DFT results

[WC] CoNiSi4 (R-3m), (11-20) surface, 9.4 Å film: work function φ = 4.9 eV
[revTPSS] HfSiSe (P4/nmm, no. 129), (100) facet, t_film = 9.0 Å: work function φ = 4.6 eV
[DFT-PBE] PdNi (R-3m), (10-10) surface, 5.4 Å film: work function φ = 4.8 eV
[DFT-PBEsol] YGa2 (P6/mmm, no. 191), (11-20) facet, t_film = 4.2 Å: work function φ = 3.9 eV
[PW91] NbAsP (C2/m), (100) surface, 16.1 Å film: work function φ = 4.7 eV
[DFT-PBEsol] MnCo2 (P-3m1, no. 164), (0001) facet, t_film = 17.6 Å (remark: doubtful): work function φ = 5.0 eV
[DFT-PBEsol] D019 Mg3Sn, (0001) facet, t_film = 7.7 Å: work function φ = 3.7 eV
[revPBE] Li4RhH4 (I4/m, no. 87), (001) facet, t_film = 4.0 Å: work function φ = 2.8 eV
[DFT-PBEsol] PtNiGe2 (P2_1/m, no. 11), (010) facet, t_film = 3.6 Å: work function φ = 4.9 eV
[DFT (LDA)] TiS2 (P-3m1, no. 164), isolated sheet, 2-layer: work function φ = 6.1 eV
[DFT-PBE] AuCd-type MoIr, (100) facet, t_film = 8.9 Å: work function φ = 4.8 eV
[DFT-PBE] Ti2Ni2GeSi (Pmn2_1, no. 31), (100) facet, t_film = 7.4 Å: work function φ = 4.4 eV
[DFT-HSE06] WMoAs2I2, isolated sheet (remark: doubtful: this k-mesh is coarse for a metal): work function φ = 3.2 eV
[PBE+D3(BJ)] CuSnO2 (P4mm, no. 99), isolated sheet, 3-layer (remark: doubtful): work function φ = 5.2 eV
[PW91] HfNBr, neutral Br vacancy defect in a sheet, calculated in a cell of 24 atoms (remark: doubtful): work function φ = 3.9 eV
[DFT-r2SCAN] Lu2Pd2Pb (P4/mbm, no. 127), (100) facet, t_film = 7.7 Å: work function φ = 3.5 eV
[DFT-PBEsol] MgTaN2, (110) slab, ~9 Å thick ({100} of the parent cubic lattice), outermost Mg replaced by Ca: work function φ = 2.1 eV
[DFT-PBEsol] Ag, (11-20) slab, around 7 angstroms thick, outermost silver swapped out for copper: work function φ = 4.4 eV
[DFT (LDA)] WMo2 (I4/mmm, no. 139), (001) facet, t_film = 9.4 Å: work function φ = 4.2 eV
[PBE+D3(BJ)] TiSSe (P3m1), sheet, 3 layers: work function φ = 5.4 eV
[DFT-PBE] AuGa (Pnma, no. 62), (100) facet, t_film = 6.2 Å: work function φ = 4.3 eV
[PBE+D3(BJ)] HfTe5 (Cmcm, no. 63), isolated sheet, 1-layer slab: work function φ = 4.3 eV
[DFT-PBEsol] TiNiGeSi (Pmn21), (100) surface, 7.6 Å film: work function φ = 4.3 eV
[DFT-PBE] omega-phase Ti, (0001) facet, t_film = 3.7 Å: work function φ = 3.3 eV; vs lab value: Ti (hcp, P63/mmc): work function = 4.45 eV ((0001) face)
[DFT-PBEsol] anti-NiAs-type NbN, (10-10) facet, t_film = 7.7 Å: work function φ = 3.7 eV; vs lab value: NbN (phase not stated): work function = 3.92 eV
[DFT-PBE] WMo (Imma), (001) surface, 13.3 Å film: work function φ = 4.6 eV
[DFT-r2SCAN] NiAg (P-6m2, no. 187), (11-20) facet, t_film = 5.4 Å: work function φ = 4.2 eV
[optB88-vdW] 1T-TiSe2 (P-3m1, no. 164), isolated sheet, 1-layer slab: work function φ = 5.5 eV
[PBE+rVV10L] In2GaTe4 (P3m1, no. 156), isolated sheet, 2-layer (remark: doubtful): work function φ = 4.1 eV
[DFT-PBEsol] CsCl-type TiFe, (110) facet, t_film = 12.4 Å (remark: doubtful): work function φ = 4.5 eV
[DFT-PBEsol] CrO2, (001) slab, slab thickness of about 7 Å: work function φ = 5.9 eV
[DFT-PBEsol] CoFe (R-3m, no. 166), (10-10) facet, t_film = 5.0 Å: work function φ = 4.6 eV